crystal & symmetry & method & result \\
\hline
Y$_2$Pt$_3$AuGe$_4$ & P$\bar{4}$m2 & r²SCAN & optical reflectivity R at 450 nm 44 %; optical reflectivity R at 550 nm 42 %; optical reflectivity R at 633 nm 53 %; optical reflectivity R at 650 nm 54 % \\
Ca$_3$PdSi$_3$ & C2/m & r²SCAN & CIELAB lightness L* 69; color coordinate a* -1; CIELAB b* -5; CIELAB chroma 5 \\
Cu$_8$SnS$_8$ & P$\bar{4}$m2 & r²SCAN & intraband plasma frequency 2.78 eV; rms electron group velocity at E$_F$ 2.78 ×10⁵ m/s; bulk resistivity × electron mean free path 19.7 ×10⁻¹⁶ Ω m²; plasma frequency along the direction where it is lowest 2.46 eV; maximum plasma frequency 2.93 eV; resistivity × MFP along the best axis 18.2 ×10⁻¹⁶ Ω m² \\
LiBrO$_4$·3H$_2$O & P6$_3$mc & r2SCAN+rVV10 & formation energy relative to the convex hull 93 meV atom⁻¹; E$_{coh}$ per atom 3.29 eV per atom; mass density 2.48 g/cm^3 \\